{"compound": "CrB-type vanadium monoboride", "method": "PBEsol", "bulk modulus [GPa]": 290}
{"compound": "sodium palladium plutonium oxide NaPd6PuO8", "space_group": "Pm-3, #200", "method": "r2SCAN", "bulk modulus [GPa]": 171}
{"compound": "FeVSbO6", "space_group": "P42nm", "method": "r2SCAN+U+rVV10", "bulk modulus [GPa]": 231}
{"compound": "magnesium niobium oxide Mg3Nb2O8", "space_group": "Cmce, #64", "method": "r2SCAN+rVV10", "bulk modulus [GPa]": 112}
{"compound": "rubidium tetrafluoroaluminate (RbAlF4)", "space_group": "Pmmn, #59", "method": "r2SCAN", "bulk modulus [GPa]": 50}
{"compound": "GeHf2Si3", "space_group": "C222_1, #20", "method": "r2SCAN", "bulk modulus [GPa]": 137}
{"compound": "body-centered orthorhombic beryllium dihydride", "method": "r2SCAN", "bulk modulus [GPa]": 27}
{"compound": "Cu2PbSe2Te", "space_group": "Cmc2_1, #36", "method": "r2SCAN+rVV10", "bulk modulus [GPa]": 55}
{"compound": "bismuth indium telluride BiInTe2", "space_group": "R-3m, #166", "method": "r2SCAN+rVV10", "bulk modulus [GPa]": 37}
{"compound": "calcium lead telluride CaPb3Te4", "space_group": "R-3m, #166", "method": "r2SCAN+rVV10", "bulk modulus [GPa]": 44}
{"compound": "Lu-Pd compound Lu3Pd4", "space_group": "R-3, #148", "method": "r2SCAN", "bulk modulus [GPa]": 112}
{"compound": "CaY3Se4", "space_group": "Cmmm", "method": "r2SCAN+rVV10", "bulk modulus [GPa]": 78}
{"compound": "Na4PbO4", "space_group": "Cmcm", "method": "r2SCAN", "bulk modulus [GPa]": 56}
{"compound": "silver copper iron oxide Ag2CuFeO4", "space_group": "C2/m, #12", "method": "r2SCAN+U", "bulk modulus [GPa]": 116}
{"compound": "Cd2O7Rb2Si2", "space_group": "P-31m, #162", "method": "r2SCAN+rVV10", "bulk modulus [GPa]": 121}
{"compound": "yttrium palladium silicide Y3Pd2Si3", "space_group": "Cmcm, #63", "method": "r2SCAN", "bulk modulus [GPa]": 103}